crystal, symmetry, functional, remark, result
PtInF7, P21/c, r²SCAN, -, average QTAIM charge of Pt 2.10 e; average QTAIM charge of In 2.29 e; average QTAIM charge of F -0.63 e
Ba2Ag2TeSe2, "C2/m, monoclinic", r2SCAN+rVV10, -, energy above the convex hull 108 meV atom⁻¹; E_coh 3.97 eV/atom; theoretical density 5.81 g/cc; E_form (SOC) -1.293 eV/atom
ordered Cs1.5Rb0.5Te, "P-4m2, tetragonal", r2SCAN+rVV10, -, energy above the convex hull 34 meV atom⁻¹; E_coh 2.58 eV/atom; theoretical density 3.64 g/cc; E_form (SOC) -1.216 eV/atom
CaFe2O2(PO4)2, "Fddd, orthorhombic", HSE06, -, maximum absolute local magnetic moment on Fe (atomic-sphere integration) 3.69 Bohr magnetons; maximum absolute local magnetic moment on O (atomic-sphere integration) 0.28 Bohr magnetons
CaZn2Ga3, "Immm, orthorhombic", r²SCAN, -, calculated VBM–CBM gap 0.00 eV
TmNiSn, Pnma, r²SCAN, -, ρλ product along the least favorable axis 24.7 ×10⁻¹⁶ Ω m²
Zr6AlTe2, "P-62m, hexagonal", r²SCAN, -, g(E_F) 0.76 per eV per atom
La2PI2, "P-3m1, trigonal", r2SCAN+rVV10, -, elastic modulus c11 65.5 GPa; elastic modulus c12 20.7 GPa; elastic modulus c13 13.3 GPa; elastic modulus c33 36.4 GPa; elastic modulus c44 9.5 GPa; elastic modulus c14 -1.3 GPa
CuSc2(P2O7)2, "P2_1/c, monoclinic", r²SCAN, -, valence-band effective DOS at room temperature 1.8e+20 cm^-3; separation of the two highest valence bands in the VBM spin channel 0.00 eV; energy distance to the opposite-spin VBM 0.26 eV
Li2TiTaIr2Ga2, "P-4m2, tetragonal", r²SCAN, -, spectral reflectance R(λ) at 450 nm 57 %; spectral reflectance R(λ) at 550 nm 53 %; spectral reflectance R(λ) at 633 nm 50 %; spectral reflectance R(λ) at 650 nm 48 %
La4S2Br3, "P-3m1, trigonal", r2SCAN+rVV10, -, hyperbolic bandwidth 0.64 eV; average interband dielectric loss factor ε″ over the 800–2500 nm band 16
AlSnS2, "R-3m, rhombohedral", r²SCAN, -, spectral reflectance R(λ) at 450 nm 33 %; spectral reflectance R(λ) at 550 nm 44 %; spectral reflectance R(λ) at 633 nm 44 %; spectral reflectance R(λ) at 650 nm 43 %
C20H15ClN2O, "P-1, triclinic", r2SCAN+rVV10, -, Cl quadrupolar coupling constant C_Q (absolute value) 5.06 MHz; highest-frequency Cl NQR line 2.73 MHz
Sc(OH)I2·5H2O, "P-1, triclinic", r2SCAN+rVV10, -, electron effective mass at 7° from [1−10] 6.9 m0; electron effective mass at 15° from [11−1] 17 m0; electron effective mass at 15° from [101] 18 m0
VNi4Ga3, P4/mmm, r²SCAN, -, mean-field critical temperature 214 K; θ_CW 214 K
C8H17NSSi, "P-1, triclinic", r2SCAN+rVV10, -, "n(C 2p) per atom summed over filled states 3.2; carbon 2p band centre (filled states only, valence band top at zero) -4.78 eV; n(S 3p) per atom summed over filled states 4.4; sulfur 3p band centre (filled states only, valence band top at zero) -1.31 eV"
Li4ZnNpO6, "C2, monoclinic", r²SCAN, -, calculated E_g (direct) 2.16 eV; bandgap calculated with spin–orbit coupling (SOC) 1.92 eV
Ra(BF4)Cl, "Pmn2_1, orthorhombic", r²SCAN, -, "n(B 2p) per atom summed over filled states 0.8; boron 2p band centre (filled states only, valence band top at zero) -6.66 eV; n(Cl 3p) per atom summed over filled states 5.8; chlorine 3p band centre (filled states only, valence band top at zero) -0.81 eV; n(F 2p) per atom summed over filled states 5.6; fluorine 2p band centre (filled states only, valence band top at zero) -4.48 eV"
Nb2F13, P-1, r2SCAN+rVV10, -, shear modulus of elasticity 7.5 GPa; elastic modulus 18.8 GPa; lateral contraction ratio ν 0.26; theoretical density 3.56 g/cc; B 12.5 GPa; universal anisotropy index (5G_V/G_R + K_V/K_R − 6) 2.3
TiNi14Al, "P4/mmm, tetragonal", r²SCAN, -, electric field gradient (EFG) V_zz at titanium nuclei -1.33 ×10²¹ V/m²; asymmetry parameter η of the Ti EFG tensor 0.00; Ti quadrupolar coupling constant C_Q (absolute value) 7.92 MHz; highest-frequency Ti NQR line 1.70 MHz; electric field gradient (EFG) V_zz at aluminum nuclei 0.02 ×10²¹ V/m²
ordered BaIn3.5Ga0.5, "P-4m2, tetragonal", r²SCAN, -, calculated VBM–CBM gap 0.00 eV
Ba12PtAg6, "R-3, rhombohedral", r²SCAN, -, average atomic basin volume of barium from Bader analysis 40.4 Å³; average atomic basin volume of platinum from Bader analysis 48.8 Å³; average atomic basin volume of silver from Bader analysis 56.7 Å³
DyReB4, Pbam, r²SCAN, "metallic, and in good metals electrons carry most of the heat", Pugh's ratio B/G 1.18; speed of longitudinal sound waves 7.01 km/s; transverse elastic wave velocity v_t 4.43 km/s; Debye sound velocity v_D 4.87 km/s; characteristic Debye temperature Θ 666 K; theoretical minimum κ_L 1.9 W/mK
Co2PdPtSi2, "P4mm, tetragonal", r²SCAN, -, bulk modulus K 211 GPa